Compound; Symmetry; System; Method; Result
Zr₂TiAu; P4/mmm, No. 123; in the Zr₂TiCu lattice; r²SCAN; "density of states within about 0.2 eV of the Fermi level 0.804 states/eV per atom; Drude plasma energy (mean over directions) 3.588 eV; Drude plasma energy (in the basal plane) 3.990 eV; Drude plasma energy (along c) 2.605 eV; resistivity times mean free path, ρλ (mean over directions) 13.31 10⁻¹⁶ Ω m²; resistivity times mean free path, ρλ (in the basal plane) 10.82 10⁻¹⁶ Ω m²"
Pb3MgS2Se2; R3m; -; r²SCAN; energy of formation -0.86 eV per atom